Calculated properties

1. IrAl (CsCl prototype), Σ3 (111)[1-10] symmetric tilt grain boundary, Mn on Al site, solute at the most compressed Al site of the GB, 1 atom per 0.62 nm²: DFT-r2SCAN (remark: not checked against measurements) energy change on moving the solute from a substitutional site in bulk IrAl to the segregation site 0.38 eV